DFT results

Q: What does PBE give for Fe<sub>2</sub>BiLaO<sub>6</sub> in R3 (biaxially strained by -1% in the (0001) plane)?
A: The largest spin moment on one atom is 3.682 μB, the energy relative to the unstrained cell is 2.527 meV/atom and the mean in-plane stress, positive in tension is -3.025 GPa.